Calculated properties

Compound; Space group; Case; Theory; Result
WRu4Ir; Amm2; -1.2% uniaxial strain along [100]; DFT-PBEsol; "DOS near EF (about ±0.2 eV) 0.815 states/eV per atom; strain energy per atom 3.571 meV atom⁻¹; uniaxial stress (tension positive) -6.891 GPa"
D022 TaGa3; -; +2% biaxial strain in the (001) plane; DFT-PBEsol; "DOS near EF (about ±0.2 eV) 0.228 states/eV per atom; strain energy per atom 12.15 meV atom⁻¹; mean in-plane stress (negative in compression) 5.895 GPa"